Computed values

## AlIn₄GaTe₃Se₃, freestanding sheet
DFT (PBEsol) results
remark: doubtful
electron affinity (EA): 3.87 eV

## (112̄0)-oriented CdSnSb₂ surface (R3m), slab thickness = 4.6 Å
DFT (PBE) results
electron affinity (EA): 4.17 eV

## (112̄0)-oriented ordered Mg₀.₅Cd₀.₅S surface (P3m1), slab thickness = 6.2 Å
DFT (PBEsol) results
electron affinity (EA): 3.38 eV

## (010)-oriented MgZn₂Se₃ surface (Imm2), slab thickness = 18.3 Å
DFT (PBE) results
electron affinity (EA): 4.07 eV

## BiSbTe₃ (P2₁/m), freestanding sheet, 1L nanosheet
PBE+D3(BJ) results
electron affinity (EA): 4.24 eV

## (0001)-oriented β-Si₃N₄ surface, slab thickness = 5.8 Å
AM05 results
electron affinity (EA): 3.76 eV
experiment: Si3N4 (amorphous): electron affinity 2.1 eV

## SnGeSSe3 (Pm), sheet, 2 layers
hybrid DFT (HSE06) results
remark: doubtful
electron affinity (EA): 5.33 eV

## thortveitite-type In2Ge2O7 (C2/m), (110) surface, 16.0 Å film
HSE06@PBE results
electron affinity (EA): 5.62 eV

## ordered GeS₁.₅Se₀.₅, point defect Te_{S} (site 2 of 3) in a sheet, sublattice concentration 1/18
PBEsol+D3(BJ) results
remark: doubtful
electron affinity (EA): 5.86 eV

## KNa2SbS4 (I-42m), (001) surface, 7.8 Å film
DFT (PBE) results
electron affinity (EA): 3.54 eV

## GaAlNAs (P3m1), (11-20) surface, 7.2 Å film
DFT (PBE) results
electron affinity (EA): 4.53 eV

## (010)-oriented AlBN₂ surface (Cm), slab thickness = 6.8 Å
DFT (PBE) results
electron affinity (EA): 2.75 eV